Computed values

* CsRb3Cl8 in Cm: DSH calculated energy gap 4.95 eV
* Ba2AuBi in Fm-3m: HISS+SOC calculated energy gap 0.64 eV
* InAlSb2 in R3m: RS-DDH calculated energy gap 0.86 eV
* CuAu-ordered GaAlN2, pressure: 3 GPa: HSE calculated energy gap 4.29 eV
* cuprite red copper oxide: RS-DDH calculated energy gap 1.58 eV; vs measured: band gap 2.2 eV (direct)
* Ag4SnSb in P4/mmm, +1% biaxial strain in the (110) plane: GGA-PBEsol calculated energy gap 0.00 eV
* Sc3Zn2Ga in P-3m1, biaxial ε∥ = -1.6%, (0001) plane: r2SCAN+rVV10 calculated energy gap 0.00 eV
* ZrV5 in P2/m: BEEF-vdW calculated energy gap 0.00 eV
* Sr6SiO8 in Fm-3m: r²SCAN calculated energy gap 1.84 eV
* PtGe2 (platinum digermanide) in Pnnm, biaxial ε∥ = -1%, (001) plane: HSE calculated energy gap 0.00 eV; vs measured: unstrained PtGe2 (Pnnm): band gap 0 eV (metallic, no gap)
* AlBAs2 in P-4m2, -0.5% biaxial strain in the (001) plane: r²SCAN calculated energy gap 0.93 eV
* FeF4 (iron(IV) fluoride) in Cmmm: PBEsol+DMFT (remark: not the ground state) calculated energy gap 1.24 eV
* KAgZn3SO3 in Cm: r²SCAN calculated energy gap 1.04 eV
* Mg5Pd in P-62m: r²SCAN calculated energy gap 0.00 eV
* LiBaAs in P63/mmc: HSE03 calculated energy gap 1.39 eV
* Pd4InGaAl4 in C2/m, -3% uniaxial strain along [001], other dimensions held: HISS calculated energy gap 0.00 eV